Simulation summary

## FePd₅ (space group P6̄2m, no. 189)
DFT (r2SCAN) results
mean on site force constant (Fe): 70 N/m
mean on site force constant (Pd): 147 N/m

## Y₃AlVS₇ (space group P6₃, no. 173)
DFT (r2SCAN) results
mean on site force constant (Y): 116 N/m
mean on site force constant (Al): 222 N/m
mean on site force constant (V): 152 N/m
mean on site force constant (S): 130 N/m

## BaIr2B2 (space group I4/mmm)
DFT (r2SCAN) results
mean on site force constant (Ba): 67 N/m
mean on site force constant (Ir): 308 N/m
mean on site force constant (B): 180 N/m

## AuAlTe2 (space group Ibam)
r2SCAN+rVV10 results
mean on site force constant (Au): 83 N/m
mean on site force constant (Al): 132 N/m
mean on site force constant (Te): 129 N/m

## ScSiTe₃ (space group P3̄1m, no. 162)
r2SCAN+rVV10 results
mean on site force constant (Sc): 100 N/m
mean on site force constant (Si): 213 N/m
mean on site force constant (Te): 101 N/m

## Ag₂Cu₂TeO₆ (space group C2/m, no. 12)
DFT (r2SCAN) results
mean on site force constant (Ag): 100 N/m
mean on site force constant (Cu): 196 N/m
mean on site force constant (Te): 650 N/m
mean on site force constant (O): 207 N/m

## RaPH (space group R3m)
r2SCAN+rVV10 results
mean on site force constant (Ra): 59 N/m
mean on site force constant (P): 137 N/m
mean on site force constant (H): 103 N/m

## DyNi(SO₄)(OH)₃ (space group Pnma, no. 62)
r2SCAN+U results
mean on site force constant (Dy): 218 N/m
mean on site force constant (Ni): 234 N/m
mean on site force constant (H): 272 N/m
mean on site force constant (S): 1228 N/m
mean on site force constant (O): 378 N/m

## Ba₂TmInSe₅ (space group Cmc2₁, no. 36)
r2SCAN+rVV10 results
mean on site force constant (Ba): 70 N/m
mean on site force constant (Tm): 117 N/m
mean on site force constant (In): 141 N/m
mean on site force constant (Se): 92 N/m

## NiCo2S4 (space group Fd-3m)
DFT (r2SCAN) results
mean on site force constant (Ni): 167 N/m
mean on site force constant (Co): 191 N/m
mean on site force constant (S): 183 N/m

## Li₂SeO₄·H₂O (space group P2₁, no. 4)
DFT (r2SCAN) results
mean on site force constant (Li): 77 N/m
mean on site force constant (H): 278 N/m
mean on site force constant (Se): 994 N/m
mean on site force constant (O): 336 N/m

## TiCr5Ga2 (space group P-4m2)
DFT (r2SCAN) results
mean on site force constant (Ti): 136 N/m
mean on site force constant (Cr): 119 N/m
mean on site force constant (Ga): 139 N/m